compound  symmetry  system  functional  remark  result
HfZr  P-6m2  (11-20) surface, 9.7 Å film  r2SCAN+rVV10  doubtful  density of electronic states g(E) within roughly 0.2 eV on either side of the Fermi level 0.642 states/eV per atom
HfSe4Sn  C2/m  two-dimensional structure, 1 layer  DFT-PBE  -  density of electronic states g(E) within roughly 0.2 eV on either side of the Fermi level 0.192 states/eV per atom
(110)-oriented GeMoSi surface  I4mm  9.3 Å film  DFT-PBE  -  density of electronic states g(E) within roughly 0.2 eV on either side of the Fermi level 0.584 states/eV per atom
β-MgPd3  Pm-3m  -  DFT (LDA)  -  density of electronic states g(E) within roughly 0.2 eV on either side of the Fermi level 0.992 states/eV per atom; average Fermi velocity 3.582 10⁵ m/s
(110)-oriented rock-salt NZr surface  Fm-3m  4.8 Å film  DFT (LDA)  -  density of electronic states g(E) within roughly 0.2 eV on either side of the Fermi level 0.578 states/eV per atom
NbO4W  -  (100)-oriented film, about 10 Å thick ({110} on the underlying tetragonal axes), with S for the outermost O  PBEsol+D3(BJ)-ATM+SOC  -  density of electronic states g(E) within roughly 0.2 eV on either side of the Fermi level 0.540 states/eV per atom
RuRh  C2  (100) surface, 9.1 Å film  DFT (r2SCAN)  -  density of electronic states g(E) within roughly 0.2 eV on either side of the Fermi level 1.177 states/eV per atom
C4Hf2NbTi  C2/m  -  DFT-PBEsol  -  density of electronic states g(E) within roughly 0.2 eV on either side of the Fermi level 0.235 states/eV per atom; modulus of rigidity (Hill average) 203.2 GPa; aggregate Young's modulus Y (VRH) 487.6 GPa; νH 0.200; speed of sound (longitudinal, polycrystalline) 7.361 km s⁻¹; speed of sound (shear waves, polycrystal) 4.508 km s⁻¹
C2TaV  P4/mmm  -  DFT-PBEsol  -  density of electronic states g(E) within roughly 0.2 eV on either side of the Fermi level 0.489 states/eV per atom; average Fermi velocity 5.334 10⁵ m/s
(11-20)-oriented HfN2Zr surface  P-6m2  9.4 Å film  DFT-PBE  -  density of electronic states g(E) within roughly 0.2 eV on either side of the Fermi level 0.504 states/eV per atom
alpha-AgF2  Pbca  sheet, 2 layers  PBEsol+D3(BJ)  -  density of electronic states g(E) within roughly 0.2 eV on either side of the Fermi level 0.513 states/eV per atom
Nb3W2Mo  P3m1  (11-20) surface, 4.6 Å film  DFT (LDA)  -  density of electronic states g(E) within roughly 0.2 eV on either side of the Fermi level 1.230 states/eV per atom